{"compound": "amorphous SiO2 with 4.1 OH per nm²", "system": "reaction C6H15Si* + H2O → C6H16OSi + H* at a full inhibitor layer of butyl(dimethylamino)dimethylsilane (bound by SiMe2(nBu)(NMe2) + H* → SiC6H15* + C2H7N; 2.1 per nm²), 1.45 nm² cell, gas at 10 Pa", "method": "transition-state theory on r2SCAN+rVV10", "remark": "this method missed its lab check on layers' densities and losses; one patch of a glass that a learned potential made; the slab has a lower form", "Arrhenius activation energy of desorption of the gaseous product (250 °C) [eV]": 0.99, "log10 of the prefactor of desorption of the gaseous product in s⁻¹ (250 °C)": 18.9, "log10 of the rate constant of desorption of the gaseous product in s⁻¹ (250 °C)": 9.4}
{"compound": "native oxide of molybdenum, modeled as amorphous MoO3 with 4.1 OH per nm²", "system": "reaction Ru(tmm)(CO)3 → Ru(tmm)(CO)2* + CO (Ru(tmm)(CO)3 = tricarbonyl(trimethylenemethane)ruthenium) at a full inhibitor layer of aniline (bound by aniline + OH* → C6H6N* + H2O; 2.7 per nm²), less one molecule per cell,, A = 1.46 nm², P = 10 Pa", "method": "transition-state theory on optB88-vdW//r2SCAN+rVV10", "remark": "not checked against measurements; a structure isn't fully relaxed; one patch of a glass that a learned potential made; with estimated vibrations", "Arrhenius activation energy of desorption of the gaseous product (250 °C) [eV]": 0.22, "log10 of the rate constant of desorption of the gaseous product in s⁻¹ (250 °C)": 12.1}
{"compound": "amine-functionalized monoclinic HfO2(001) bearing 3.8 bridging NH2 and 3.8 bridging OH groups per square nanometer", "system": "reaction N-H* + MoO2Cl2 → N-MoO2Cl* + HCl at a full inhibitor layer of aniline (bound by aniline + NH2* → C6H6N* + NH3; 3.8 per nm²), less one molecule per cell,, A = 1.06 nm², P = 10 Pa", "method": "transition-state theory on HSE06-D3(BJ)//r2SCAN+rVV10", "remark": "not checked against measurements; the slab has a lower form; with estimated vibrations", "Arrhenius activation energy of desorption of the gaseous product (400 °C) [eV]": 0.55, "log10 of the rate constant of desorption of the gaseous product in s⁻¹ (400 °C)": 11.4}
{"compound": "bare (111) face of copper", "system": "reaction [C2H2N3]* + Ru(tmm)(CO)3 → [C2H2N3]Ru(tmm)(CO)2* + CO (Ru(tmm)(CO)3 = tricarbonyl(trimethylenemethane)ruthenium) at a full inhibitor layer of 1,2,4-triazole (bound by triazole → C2H2N3* + ½ H2; 5.4 per nm²), A = 1.48 nm², P = 10 Pa", "method": "transition-state theory on optB88-vdW//r2SCAN+rVV10", "remark": "not checked against measurements; with estimated vibrations", "Arrhenius activation energy of desorption of the gaseous product (250 °C) [eV]": 0.33, "log10 of the rate constant of desorption of the gaseous product in s⁻¹ (250 °C)": 11.3}
{"compound": "wurtzite CoO(0001) with 5.7 bridging OH per nm² (a model of cobalt's native oxide)", "system": "reaction Ru(tmm)(CO)3 → C7H5O3Ru* + H* (by C-H scission, and then H2O leaves to the gas; Ru(tmm)(CO)3 = tricarbonyl(trimethylenemethane)ruthenium) at a full inhibitor layer of 3-hexyne (bound by hexyne + H* → C6H11*; 2.8 per nm²), 1.40 nm² cell, gas at 10 Pa", "method": "transition-state theory on rev-vdW-DF2//r2SCAN+rVV10", "remark": "not checked against measurements; this method nearly closes the oxide's gap; with estimated vibrations", "Arrhenius activation energy of desorption of the gaseous product (250 °C) [eV]": 0.94, "log10 of the rate constant of desorption of the gaseous product in s⁻¹ (250 °C)": 7.7}
{"compound": "amorphous WO3 with 4.1 OH per nm² (a model of tungsten's native oxide), carrying the product of O-H* + Mo(cht)(CO)3 → O-Mo(CO)3(cht·H)*", "system": "reaction Mo(CO)3(cht·H)* + H2 → MoH(CO)3* + cht·H2, 1.46 nm² cell, gas at 10 Pa", "method": "transition-state theory on r2SCAN+rVV10", "remark": "not checked against measurements; one patch of a glass that a learned potential made; other bonds change too; the precursor's own reaction is doubtful", "Arrhenius activation energy of desorption of the gaseous product (250 °C) [eV]": 0.85, "log10 of the prefactor of desorption of the gaseous product in s⁻¹ (250 °C)": 18.5, "log10 of the rate constant of desorption of the gaseous product in s⁻¹ (250 °C)": 10.4}
{"compound": "pristine TiN(100)", "system": "reaction [C4H9S]* + ZnEt2 → Et* + [C4H9S]ZnEt (ZnEt2 = diethylzinc) at a full inhibitor layer of butanethiol (bound by BuSH → C4H9S* + ½ H2; 5.6 per nm²), A = 1.78 nm², P = 10 Pa", "method": "transition-state theory on rev-vdW-DF2//r2SCAN+rVV10", "remark": "not checked against measurements; in the adsorbed product the ligand only bridges to the surface; other bonds change too; the reference layer relaxed to a lower form; with estimated vibrations", "Arrhenius activation energy of desorption of the gaseous product (250 °C) [eV]": 0.67, "log10 of the rate constant of desorption of the gaseous product in s⁻¹ (250 °C)": 11.0}
{"compound": "bare (110) face of molybdenum", "system": "reaction [O]* + Mo(cht)(CO)3 → [O]Mo(cht)(CO)2* + CO (Mo(cht)(CO)3 = tricarbonyl(cycloheptatriene)molybdenum) at a full inhibitor layer of acetic acid (bound by AcOH → C2H3O* + O* + ½ H2; 3.9 per nm²), A = 1.54 nm², P = 10 Pa", "method": "transition-state theory on rev-vdW-DF2//r2SCAN+rVV10", "remark": "not checked against measurements; a spectator ligand has slipped on or left its metal; with estimated vibrations", "Arrhenius activation energy of desorption of the gaseous product (250 °C) [eV]": 0.97, "log10 of the rate constant of desorption of the gaseous product in s⁻¹ (250 °C)": 8.6}
{"compound": "amorphous Si3N4 with 4.3 NH2 and 4.3 NH per nm²", "system": "reaction N-H* + Mn(EtCp)2 → N-Mn(EtCp)* + EtCpH (Mn(EtCp)2 = bis(ethylcyclopentadienyl)manganese), 1.16 nm² cell, gas at 10 Pa", "method": "transition-state theory on ωB97M-V//r2SCAN+rVV10", "remark": "not checked against measurements; includes a change of spin, on which the methods differ by about 1 eV; its edge-sharing tetrahedra may be unusually reactive; one patch of a glass that a learned potential made; the slab has a lower form", "Arrhenius activation energy of desorption of the gaseous product (250 °C) [eV]": 0.77}
{"compound": "Si(100)-(2×1), with one H on each dimer atom, carrying the product of Si-H* + MoO2Cl2 → Si-MoO2Cl* + HCl (with one of its O inserted into a bond of the surface)", "system": "reaction MoOCl(μ-O)* + H2 → MoHO(μ-O)* + HCl, A = 1.18 nm², P = 10 Pa", "method": "transition-state theory on optB88-vdW//r2SCAN+rVV10", "remark": "not checked against measurements; the precursor's own reaction is doubtful", "Arrhenius activation energy of desorption of the gaseous product (250 °C) [eV]": 0.64, "log10 of the rate constant of desorption of the gaseous product in s⁻¹ (250 °C)": 10.0}
{"compound": "hydroxylated monoclinic ZrO2(-111), with 4.5 bridging OH per nm²", "system": "reaction [C2H5O]* + MoCl5 → Cl* + [C2H5O]MoCl4 at a full inhibitor layer of ethanol (bound by EtOH + OH* → C2H5O* + H2O; 4.5 per nm²), less one molecule per cell,, 1.33 nm² cell, gas at 10 Pa", "method": "transition-state theory on r2SCAN+rVV10", "remark": "not checked against measurements; in the adsorbed product the ligand only bridges to the surface; with estimated vibrations", "Arrhenius activation energy of desorption of the gaseous product (400 °C) [eV]": 1.16, "log10 of the prefactor of desorption of the gaseous product in s⁻¹ (400 °C)": 19.3, "log10 of the rate constant of desorption of the gaseous product in s⁻¹ (400 °C)": 10.6}
{"compound": "bare C54-TiSi2(001)", "system": "reaction C4H10O3P* + H2 → BuPO3H2 + H* at a full inhibitor layer of butylphosphonic acid (bound by BuPO3H2 → PC4H10O3* + H*; 3.8 per nm²), 1.57 nm² cell, gas at 10 Pa", "method": "transition-state theory on rev-vdW-DF2//r2SCAN+rVV10", "remark": "r2SCAN+rVV10 missed its lab check on layers' densities and losses; may be too slow, as its settled product isn't used; the slab has a lower form", "Arrhenius activation energy of desorption of the gaseous product (250 °C) [eV]": 2.86, "log10 of the rate constant of desorption of the gaseous product in s⁻¹ (250 °C)": -7.1}
{"compound": "bare (111) face of platinum", "system": "reaction C4H10O3P* + H2O → BuPO3H2 + OH* at a full inhibitor layer of butylphosphonic acid (bound by BuPO3H2 → PC4H10O3* + ½ H2; 4.8 per nm²), A = 1.67 nm², P = 10 Pa", "method": "transition-state theory on optB88-vdW//r2SCAN+rVV10", "remark": "r2SCAN+rVV10 missed its lab check on layers' densities and losses; other bonds change too", "Arrhenius activation energy of desorption of the gaseous product (250 °C) [eV]": 1.90, "log10 of the rate constant of desorption of the gaseous product in s⁻¹ (250 °C)": 2.4}
{"compound": "unpassivated a-Al2O3 slab without adsorbates", "system": "reaction Ru(PhEt)(Et-chd) → Ru(PhEt)* + Et-chd (Ru(PhEt)(Et-chd) = (1-ethyl-1,4-cyclohexadiene)(ethylbenzene)ruthenium), A = 1.11 nm², P = 10 Pa", "method": "transition-state theory on ωB97M-V//r2SCAN+rVV10", "remark": "not checked against measurements; one patch of a glass that a learned potential made", "Arrhenius activation energy of desorption of the gaseous product (250 °C) [eV]": 0.98, "log10 of the rate constant of desorption of the gaseous product in s⁻¹ (250 °C)": 7.3}
{"compound": "bare (0001) face of ruthenium", "system": "reaction [C3H4F3S]* + Ru(tmm)(CO)3 → [C3H4F3S]Ru(tmm)(CO)2* + CO (Ru(tmm)(CO)3 = tricarbonyl(trimethylenemethane)ruthenium) at a full inhibitor layer of CF3C2H4SH (bound by CF3C2H4SH → C3H4SF3* + ½ H2; 5.7 per nm²), less one molecule per cell,, A = 1.57 nm², P = 10 Pa", "method": "transition-state theory on r2SCAN+rVV10", "remark": "not checked against measurements; other bonds change too; the reference layer relaxed to a lower form; the separated products may be too high; with estimated vibrations", "Arrhenius activation energy of desorption of the gaseous product (250 °C) [eV]": 1.72, "log10 of the prefactor of desorption of the gaseous product in s⁻¹ (250 °C)": 14.6, "log10 of the rate constant of desorption of the gaseous product in s⁻¹ (250 °C)": -2.0}
{"compound": "bare (110) face of tungsten", "system": "reaction C6H5* + H2 → C6H6 + H* at a full inhibitor layer of C6H6 (bound by C6H6 → C6H5* + ½ H2; 2.7 per nm²), A = 1.48 nm², P = 10 Pa", "method": "transition-state theory on optB88-vdW//r2SCAN+rVV10", "remark": "r2SCAN+rVV10 missed its lab check on layers' densities and losses", "Arrhenius activation energy of desorption of the gaseous product (250 °C) [eV]": 1.97, "log10 of the rate constant of desorption of the gaseous product in s⁻¹ (250 °C)": -1.5}